DFT results

Crystal  Symmetry  Case  Method  Result
cubic Cr4TaTi  F-43m  neutral Ti(Cr), 24-atom cell  HISS  density of electronic states g(E) within roughly 0.4 eV on either side of the Fermi level 0.357 states/eV per atom
Ca3Cu2O4Br2  I4/mmm  -  HSE12s  density of electronic states g(E) within roughly 0.4 eV on either side of the Fermi level 0.113 states/eV per atom
LaCo4B  P6/mmm  -  HSE03  density of electronic states g(E) within roughly 0.4 eV on either side of the Fermi level 0.453 states/eV per atom; spin polarisation of the electronic states near the Fermi level -29.09 %; largest atomic spin magnetic moment 2.139 μ_B
monoclinic Al3Sc2Ge2  C2/m  -  GGA-PBEsol  density of electronic states g(E) within roughly 0.4 eV on either side of the Fermi level 0.312 states/eV per atom; Hill shear modulus 65.03 GPa; Young's modulus E in the Hill approximation 158.0 GPa; ν_VRH 0.215; polycrystalline longitudinal sound velocity 6.436 km/s; aggregate shear-wave velocity V_S 3.879 km/s
A15 Nb3Al  Pm-3n  Ir substituting for Nb, 1 in 24  OFR2  density of electronic states g(E) within roughly 0.4 eV on either side of the Fermi level 1.124 states/eV per atom
tetragonal GaZn2AuBa  I4mm  neutral Ga(i), 25-atom cell  GGA-PBEsol  density of electronic states g(E) within roughly 0.4 eV on either side of the Fermi level 0.434 states/eV per atom
Mg2WRh3  P4/mmm  Zn substituting for Mg, 1 in 8  optB88-vdW  density of electronic states g(E) within roughly 0.4 eV on either side of the Fermi level 0.613 states/eV per atom
tetragonal SnAg2Pd9  P4/mmm  -  WC  density of electronic states g(E) within roughly 0.4 eV on either side of the Fermi level 0.874 states/eV per atom
L12 Ni3Si  -  Re(Si), 25% Re  OFR2  density of electronic states g(E) within roughly 0.4 eV on either side of the Fermi level 0.803 states/eV per atom
AuCuSn2  P3m1  Cd substituting for Sn (site 1 of 8), 1 in 24  HSE  density of electronic states g(E) within roughly 0.4 eV on either side of the Fermi level 0.299 states/eV per atom
Ca2Ni4InSi3  P-4m2  -  AM05  density of electronic states g(E) within roughly 0.4 eV on either side of the Fermi level 0.597 states/eV per atom
hexagonal ZrHfGe  P-62m  -  SG4  density of electronic states g(E) within roughly 0.4 eV on either side of the Fermi level 0.645 states/eV per atom